Formula; Method; Remark; Formation energy (against CH4(g), H2O(g) and H2(g)) [eV]
CH₃CHC(O)CHCCHCHC on Ru(0001); optB88-vdW//rev-vdW-DF2; the same calculation in rev-vdW-DF2 missed its lab check; 6.37